Simulation summary

[r2SCAN+rVV10] BaCaTe2 in P6_3/mmc: formation energy per atom = -2.0 eV atom⁻¹
[r²SCAN] MgAl2V3O8 in R-3m: mean atomic volume = 10 Å^3/atom
[r²SCAN] double perovskite Ba2MgWO6 in Fm-3m: formation energy per atom = -3.0 eV atom⁻¹
[r2SCAN+U] Ti11IrO24 in P2: G = 98 GPa, E-modulus = 258 GPa
[HSE06] cubic PbTiO3 in Pm-3m: calculated direct band gap = 2.74 eV, bandgap calculated with spin–orbit coupling (SOC) = 2.69 eV
[r²SCAN] MgInAsTe in R3m: formation energy per atom = -0.7 eV atom⁻¹
[r2SCANh] GdCuHg10Se4S8 in P1: formation energy per atom = -0.4 eV atom⁻¹
[r2SCAN+U] MnSiO3 in C2/c: elongation of the crystal's equilibrium form = 1.26, flatness of the crystal's equilibrium form = 1.21, proportion of the equilibrium particle surface occupied by the dominant facet type = 52 %, area-weighted mean surface energy from the Wulff construction = 0.97 J/m², nanoparticle formation energy (size 5 nm) = -2.610 eV atom⁻¹, particle sphericity from the Wulff construction = 0.88